[DFT (r2SCAN)] Ag₂Zn₂ThSiO₄(AsO₄)₂ in I4₁/acd, #142: density = 6.47 g/cm³, energy above competing phases = 57 meV/atom, cohesive energy = 4.85 eV/atom